First-principles data

TASK gives SnZnSeTe in Pmn21, No. 31 a calculated smallest direct gap of 1.786 eV.